Simulation summary

copper (space group Fm-3m), (110)-oriented surface, 11.3 Å slab | DFT-PBEsol | surface energy γ: 1.92 J/m^2; vs observed: Cu (Fm-3m): mean surface energy = 1.65 J/m² (solid-vapor)